{"compound": "cubic WMo2Cr", "space_group": "F-43m", "method": "r²SCAN-L", "remark": "doubtful: it includes the strain energy of another functional's geometry", "energy of formation [eV per atom]": 0.1}
{"compound": "monoclinic Sc6PtSe5", "space_group": "C2/m", "method": "r²SCAN", "energy of formation [eV per atom]": -1.8}